Simulation summary

| Formula | Case | Functional | Remark | Result |
|---|---|---|---|---|
| Ni adatom on bare GaN(101̄0) | - | GGA-PBEsol | the same calculation in r2SCAN+rVV10 missed its lab check on barriers; functionals disagree on its spin | adatom migration barrier for hopping in the second most favourable direction 1.440 eV |
| a free-standing (112) film of 8 cation layers cut from tetragonal (P42/nmc) Hf0.5Zr0.5O2 | indexed on a 3.6 × 3.6 × 5.2 Å cell, Hf and Zr in alternate planes, with 3 H2O taken up on each face per 37 Å² cell | one-shot HSE06 on r²SCAN+rVV10 orbitals and geometries | not checked against measurements; it may have no barrier to the lower form; some molecules are loosely bound and turn easily; sensitive to the arrangement of H; only metastable; the k-mesh can miss a band edge | E_ea relative to the bulk conduction-band edge (mean of both sides) 1.86 eV |